DFT results

Within HISS, substitutional lead on the hafnium site (PbHf) in monoclinic hafnium(IV) oxide (space group P2$_1$/c, monoclinic) (total magnetic moment 1 μB for q = -1 and 0 μB for q = -2) (remark: one charge is never the lowest (negative U); such values missed their lab check) is found to have a vertical emission energy for radiative capture of an electron by the defect in charge state -1 of 1.71 eV and a vertical photoionisation energy for electron release from charge state -2 of 4.03 eV.